Crystal & Symmetry & Case & Functional & Remark & Result \\
\hline
4H-silicon carbide & P6$_{3}$mc & complex formed by a P-for-C substitution and a Ti-for-Si substitution & HSE06 & - & ε(+1/0) − E$_{v}$ 2.35 eV; E$_{c}$ − ε(+1/0) 0.79 eV \\
Ca2Al2O5 & Ima2 & Li on Ca's site & DD-RSH-CAM & further charges may be stable & ε(+1/0) − E$_{v}$ 1.58 eV; E$_{c}$ − ε(+1/0) 5.56 eV; ε(0/−1) − E$_{v}$ 1.82 eV; E$_{c}$ − ε(0/−1) 5.32 eV \\
orthorhombic ordered Ga$_{0.5}$Al$_{0.5}$N & Pmc2$_{1}$ & N vacancy, 2b position, fractional coordinates 0.5, 0.34, 0.87 & r2SCAN with HSE06 band edges & further charges may be stable & ε(0/−1) − E$_{v}$ 4.19 eV; E$_{c}$ − ε(0/−1) 0.19 eV \\
orthorhombic ordered Mg$_{0.75}$Hg$_{0.25}$S & Pmn2$_{1}$ & S vacancy, 4b position, fractional coordinates 0.24, 0.34, 0.13 & DD-RSH-CAM & further charges may be stable & ε(+2/0) − E$_{v}$ 2.36 eV; E$_{c}$ − ε(+2/0) 1.70 eV \\
zircon-type ScVO4 & I41/amd & V vacancy & HSE06 & further charges may be stable & ε(+3/+2) − E$_{v}$ 0.90 eV; E$_{c}$ − ε(+3/+2) 3.35 eV; ε(+2/+1) − E$_{v}$ 1.65 eV; E$_{c}$ − ε(+2/+1) 2.60 eV; ε(+1/−1) − E$_{v}$ 2.72 eV; E$_{c}$ − ε(+1/−1) 1.53 eV \\
orthorhombic Sr$_{2}$ZnP$_{2}$ & Ibam & Zn on the P site & HSE06 & further charges may be stable & ε(0/−1) − E$_{v}$ 1.26 eV; E$_{c}$ − ε(0/−1) 0.14 eV \\
triclinic sodium orthoplumbate & P$\bar{1}$ & Al-for-Pb substitution & HSE06 & - & ε(0/−1) − E$_{v}$ 1.63 eV; E$_{c}$ − ε(0/−1) 1.19 eV \\
orthorhombic Nb$_{2}$O$_{2}$(SO$_{4}$)$_{3}$ & Pna2$_{1}$ & C-for-O substitution, Wyck. 4a, frac. coords. 0.21 0.47 0.04 & DD-RSH-CAM & - & ε(+2/+1) − E$_{v}$ 2.84 eV; E$_{c}$ − ε(+2/+1) 4.25 eV; ε(+1/0) − E$_{v}$ 5.00 eV; E$_{c}$ − ε(+1/0) 2.09 eV; ε(0/−1) − E$_{v}$ 5.68 eV; E$_{c}$ − ε(0/−1) 1.40 eV \\
orthorhombic Ca$_{2}$VO$_{4}$Cl & Pbcm & Cl vacancy & r2SCAN with HSE06 band edges & further charges may be stable & ε(+1/0) − E$_{v}$ 3.45 eV; E$_{c}$ − ε(+1/0) 1.48 eV \\
Zn2TeSe & P-4m2 & Se on Zn's site & HSE06 & - & ε(+1/0) − E$_{v}$ 0.16 eV; E$_{c}$ − ε(+1/0) 1.83 eV; ε(0/−2) − E$_{v}$ 1.47 eV; E$_{c}$ − ε(0/−2) 0.52 eV \\
tetragonal Ba$_{2}$ScO$_{3}$F & I4mm & Ba vacancy, Wyck. 2a, frac. coords. 0 0 0 & DD-RSH-CAM & - & ε(−1/−2) − E$_{v}$ 2.06 eV; E$_{c}$ − ε(−1/−2) 4.45 eV \\
triclinic tungsten trioxide & - & C-for-O substitution, Wyck. 2i, x/a = 0.22, y/b = 0.03, z/c = 1.01 & HSE06 & further charges may be stable & ε(+1/0) − E$_{v}$ 2.97 eV; E$_{c}$ − ε(+1/0) 0.00 eV \\